[r²SCAN+rVV10] Nb2Pt2S6TeSe [Cm] (remark: doubtful: it includes the strain energy of another functional's geometry): formation energy = -0.70 eV/atom
[r2SCAN meta-GGA] Zr3VN [C2/m]: volume = 17.8 Å³/atom
[r2SCAN meta-GGA] CuAlSSe [I212121], Zn substituting for Al, 25% Zn: lattice constant a = 5.419 Å, lattice constant b = 5.428 Å, lattice constant c = 10.86 Å, mean distance from the doped site to its 4 nearest neighbours = 2.378 Å, change in volume per atom = 0.283 %
[HISS] Nb2CSTe [P3m1], ultrathin sheet, 2 layers: computed band gap = 0.00 eV